{"compound": "monoclinic Sc2Au2Zn3 (100) surface", "space_group": "C2/m, no. 12", "system": "8.8-Å-thick slab", "method": "DFT (PBEsol)", "surface energy γ [J/m^2]": 1.45}
{"compound": "AuAgCu2", "space_group": "Pmmm", "system": "(110) surface, 8.8 Å film", "method": "rVV10", "remark": "doubtful: it includes the strain energy of another functional's geometry", "surface energy γ [J/m^2]": 1.11}
{"compound": "hexagonal Laves phase HfFe2 (10-10) surface", "system": "8.4-Å-thick slab", "method": "DFT (PBEsol)", "surface energy γ [J/m^2]": 2.76}
{"compound": "tetragonal BaSr (001) surface", "space_group": "I4_1/amd, no. 141", "system": "9.6-Å-thick slab", "method": "DFT (PBEsol)", "surface energy γ [J/m^2]": 0.39}
{"compound": "hexagonal BaMo3Te3 (0001) surface", "space_group": "P6_3/m, no. 176", "system": "4.6-Å-thick slab", "method": "HSE06 hybrid DFT", "remark": "doubtful: it includes the strain energy of another functional's geometry", "surface energy γ [J/m^2]": 0.60}
{"compound": "orthorhombic SnGeTe2 (100) surface", "space_group": "Fdd2, no. 43", "system": "15.1-Å-thick slab", "method": "DFT-LDA", "remark": "doubtful: it includes the strain energy of another functional's geometry", "surface energy γ [J/m^2]": 0.46}
{"compound": "monoclinic VNiGe (100) surface", "space_group": "P2_1/m, no. 11", "system": "10.9-Å-thick slab", "method": "r2SCAN meta-GGA", "surface energy γ [J/m^2]": 1.74}
{"compound": "orthorhombic NbMoPt4 (110) surface", "space_group": "Pmmm, no. 47", "system": "4.5-Å-thick slab", "method": "WC", "remark": "doubtful: it includes the strain energy of another functional's geometry", "surface energy γ [J/m^2]": 2.27}
{"compound": "fluorite-type radium fluoride (111) surface", "system": "11.0-Å-thick slab", "method": "HSE06 hybrid DFT", "surface energy γ [J/m^2]": 0.27}
{"compound": "Li2CdSiS4", "space_group": "I-4", "system": "(100) surface, 5.6 Å film", "method": "HSE06 hybrid DFT", "surface energy γ [J/m^2]": 0.47}
{"compound": "rhombohedral Ba2CaBiO6 (11-20) surface", "space_group": "R-3, no. 148", "system": "12.3-Å-thick slab", "method": "HISS", "remark": "doubtful: it includes the strain energy of another functional's geometry", "surface energy γ [J/m^2]": 0.80}
{"compound": "monoclinic Ta9Nb2 (100) surface", "space_group": "C2/m, no. 12", "system": "7.7-Å-thick slab", "method": "DFT (PBEsol)", "surface energy γ [J/m^2]": 2.91}